DFT results

According to PET-OMAD-S (machine-learned potential), neutral antisite Hf on the Ti sublattice (HfTi) in ordered Hf0.25Zr0.5Ti0.25N (P3m1, No. 156) (32-atom cell, chemical potentials of the pure elements) has a formation energy of -0.3 eV.
According to MS0, Ag4Hg2SiGeS8 (Pm) has a harmonic average of the effective mass of holes over crystal directions of 1.050 m_0 and a median optical transition energy of 5.394 eV.
According to PBEsol, ordered AlP0.4As0.4Sb0.2 (R3m, No. 160) has a theoretical Eg^dir of 0.710 eV.
At the rev-vdW-DF2 level, a neutral C interstitial in SrMgCu2 (P63/mmc) (32-atom cell, from the pure elements) (remark: doubtful: it includes the strain energy of another functional's geometry) shows a formation energy of 1.6 eV.
At the TASK level, Ag substituting for Cu (site 2 of 2) in CuTa2O6 (Immm) (1 in 4) shows a net spin magnetisation per cell of 2 μB and a max. atomic spin moment ms of 0.651 μB.
According to PBEsol, F5K2Ti (Immm, No. 71) has a polycrystalline longitudinal elastic wave velocity vl of 4.851 km s⁻¹, a transverse wave speed cT in a polycrystalline solid of 2.585 km s⁻¹ and a Debye temperature derived from elastic moduli of 335.7 K.
According to HSE06, a neutral O vacancy (4-fold site) in MgZn2WO6 (R3) (40-atom cell, from the pure elements) (remark: doubtful: it includes the strain energy of another functional's geometry) has a formation energy of 4.8 eV.
At the HSE06 level, Pb replacing Ge (PbGe) (site 1 of 5) in Ge5Si2Sn5 (P3m1, No. 156) (1 out of 15) shows a theoretical occupied-unoccupied gap of 0.152 eV.